Simulation summary

NbAl3 [I4/mmm], D022 structure, under a constant hydrostatic pressure of 4 GPa
functional: r2SCAN meta-GGA
a: 3.798 Å
cell parameter along the c axis: 8.488 Å